Within PBE+D3(BJ), TiSn2Se6 (C2/m) (-1.5% uniaxial strain along [010], other dimensions held) is found to have an avg. NN distance rNN of 2.628 Å, a minimum first-shell coordination distance d_min of Ti of 2.573 Å and a maximum first-shell bond length around titanium of 2.585 Å.

Within DFT (r2SCAN), InAl₂BP₄ (P3m1, No. 156) (+1.5% uniaxial strain along [0001], other dimensions held) is found to have an avg. NN distance rNN of 2.267 Å, a minimum first-shell coordination distance d_min of Al of 2.344 Å and a maximum first-shell bond length around aluminum of 2.408 Å.

Within DFT (PBE), BaHfAsBi (R3m, No. 160) (on the lattice of BaHfSbBi) is found to have an avg. NN distance rNN of 3.061 Å and an As-site bond length averaged over the 3 nearest neighbours of 2.860 Å.

Within DFT (PBE), cubic potassium niobate (on the lattice of RbNbO3) is found to have an avg. NN distance rNN of 2.203 Å and a K-site bond length averaged over the 12 nearest neighbours of 2.877 Å.

ZrRu₆Ge₃Si₃ (P-6m2, No. 187) (on the lattice of ZrCo6Ge3Si3) was studied in DFT (PBEsol), where its avg. NN distance rNN equals 2.374 Å and its Ru-site bond length averaged over the 10 nearest neighbours equals 2.446 Å.

Within DFT (PBE), BiScO3 (P3m1) is found to have an avg. NN distance rNN of 2.224 Å, a unit cell dimension a of 3.588 Å, a cell length c of 6.185 Å and a Bi-site bond length averaged over the 7 nearest neighbours of 2.483 Å.

Within DFT (PBE), ordered Sc₀.₅Ga₀.₅N (R-3m, No. 166) (on the lattice of ScInN2) is found to have an avg. NN distance rNN of 2.297 Å and a Ga-site bond length averaged over the 6 nearest neighbours of 2.289 Å.

Within DFT (r2SCAN), HfTaMoC₃ (P3m1, No. 156) (+1.5% shear strain between [1-100] and [11-20]) is found to have an avg. NN distance rNN of 2.216 Å, a minimum first-shell coordination distance d_min of Hf of 2.252 Å and a maximum first-shell bond length around hafnium of 2.308 Å.

Within DFT (PBE), wurtzite aluminum antimonide (P6₃mc, No. 186) (+1.5% shear strain between [11-20] and [0001]) is found to have an avg. NN distance rNN of 2.692 Å, a minimum first-shell coordination distance d_min of Al of 2.692 Å and a maximum first-shell bond length around aluminum of 2.706 Å.

Within DFT (PBEsol), InNaO (P4/mmm, No. 123) (+2.25% biaxial strain in the (110) plane, other dimensions held) is found to have an avg. NN distance rNN of 2.304 Å, a minimum first-shell coordination distance d_min of Na of 2.367 Å and a maximum first-shell bond length around sodium of 2.420 Å.

Within DFT (PBEsol), SrCo₂Ge₂ (I4/mmm, No. 139) (on the lattice of LaCo2Ge2) is found to have an avg. NN distance rNN of 2.487 Å and a Sr-site bond length averaged over the 16 nearest neighbours of 3.214 Å.

Within DFT (PBEsol), a 2D slab of zirconium disulfide (-1% biaxial strain in its plane) is found to have an avg. NN distance rNN of 2.542 Å, a vertical distance between the top and bottom atoms of 2.934 Å, a minimum first-shell coordination distance d_min of S of 2.542 Å and a maximum first-shell bond length around sulfur of 2.542 Å.